{"compound": "FeTcO₃", "space_group": "#9", "method": "r2SCAN+U", "largest local moment [μB]": 3.40, "magnetic polarization J [T]": 0.00}
{"compound": "K4Mg2OsTaO6F6", "space_group": "P4/nmm", "method": "r2SCAN+rVV10", "largest local moment [μB]": 1.14, "magnetic polarization J [T]": 0.00, "FM stabilisation energy against the most favourable competing order [meV per magnetic atom]": -179}
{"compound": "ThFe2AlC", "space_group": "Cmcm", "method": "r²SCAN", "largest local moment [μB]": 2.25, "magnetic polarization J [T]": 0.00, "unsigned degree of spin polarisation at E_F [%]": 0.00, "FM stabilisation energy against the most favourable competing order [meV per magnetic atom]": -113}
{"compound": "Nb₂Mn", "space_group": "#140", "method": "r²SCAN", "largest local moment [μB]": 2.21, "magnetic polarization J [T]": 0.35, "unsigned degree of spin polarisation at E_F [%]": 8, "FM stabilisation energy against the most favourable competing order [meV per magnetic atom]": 23}
{"compound": "Mn4FeCo7Zn8", "space_group": "P1", "method": "r²SCAN", "largest local moment [μB]": 3.67, "magnetic polarization J [T]": 1.31, "unsigned degree of spin polarisation at E_F [%]": 20, "FM stabilisation energy against the most favourable competing order [meV per magnetic atom]": 21}
{"compound": "Fe7RuO12", "space_group": "P1", "method": "r2SCAN+U", "largest local moment [μB]": 3.89, "magnetic polarization J [T]": 0.23, "FM stabilisation energy against the most favourable competing order [meV per magnetic atom]": -186}
{"compound": "Co2Pd3", "space_group": "P4132", "method": "r²SCAN", "largest local moment [μB]": 2.21, "magnetic polarization J [T]": 0.88, "unsigned degree of spin polarisation at E_F [%]": 78, "FM stabilisation energy against the most favourable competing order [meV per magnetic atom]": 86}
{"compound": "CrMoF₇", "space_group": "#5", "method": "r2SCAN+U+rVV10", "largest local moment [μB]": 2.40, "magnetic polarization J [T]": 0.00, "FM stabilisation energy against the most favourable competing order [meV per magnetic atom]": -6}